Crystal & Symmetry & Case & Functional & Remark & Result \\
\hline
GaAlO$_3$ & R3 & - & LDA & - & formation energy -2.68 eV per atom \\
InGa$_3$Te$_2$Se$_2$ & P3m1 & neutral Se vacancy (site 2 of 2), 32-atom supercell, referenced to the pure elements & PBE+D4 & doubtful: it includes the strain energy of another functional's geometry & defect formation energy 2.77 eV \\
Hf2Zr2Se5S3 & - & sheet & PBE & - & electron affinity (EA) 5.17 eV \\
rock salt niobium carbide & Fm-3m & Si-on-C substitution, dopant: Si, 25% & PBEsol & - & mean density of states in a window of roughly ±0.4 eV centred on E$_F$ 0.440 states/eV per atom \\